DFT (LDA) gives Al<sub>2</sub>As<sub>3</sub>In in #156 a heat of formation of -0.36 eV/atom. DFT-HSE06 gives ClI<sub>5</sub>SnZr in #1 a heat of formation of -1.04 eV/atom. PET-OMat-S (machine-learned potential) gives AgSbSe in #12 a heat of formation of -0.06 eV/atom. DFT-r2SCAN gives TaCu5Al4 in P4/mmm a heat of formation of -0.17 eV/atom. SevenNet-l3i5 (machine-learned potential) predicts that OPTiY in #129 has a heat of formation of -1.94 eV/atom. rev-vdW-DF2 gives LaRh3Al2 in P6/mmm a heat of formation of -0.88 eV/atom. DFT-PBEsol predicts that AlMo<sub>2</sub>Rh in #47 has a heat of formation of -0.24 eV/atom. MACE-MPA-0 (machine-learned potential) predicts that CdPb<sub>3</sub>Se<sub>3</sub>Te in #160 has a heat of formation of -0.44 eV/atom. DFT-r2SCAN gives Hf2ZrSnSe8 in C2/m (remark: doubtful: it includes the strain energy of another functional's geometry) a heat of formation of -1.24 eV/atom. r2SCAN+rVV10 gives AgTi<sub>4</sub>ZnZr<sub>6</sub> in #139 a heat of formation of -0.02 eV/atom. r2SCAN+D3(BJ)-ATM predicts that Ag<sub>2</sub>BeGeO<sub>4</sub> in #82 has a heat of formation of -1.49 eV/atom. WC gives Mg<sub>4</sub>Se<sub>5</sub>Zn in #119 a heat of formation of -1.12 eV/atom. DFT-HSE06 predicts that Ag2TiSe3 in Imm2 (remark: doubtful: it includes the strain energy of another functional's geometry) has a heat of formation of -0.66 eV/atom. WC gives SrMgPtGe2 in I-4m2 (remark: doubtful: it includes the strain energy of another functional's geometry) a heat of formation of -0.67 eV/atom. mBEEF gives MgPt<sub>2</sub>Zn<sub>3</sub> in #191 a heat of formation of -0.54 eV/atom. PET-OMat-S (machine-learned potential) predicts that HgPb<sub>4</sub>Se<sub>3</sub>Te<sub>2</sub> in #160 has a heat of formation of -0.38 eV/atom.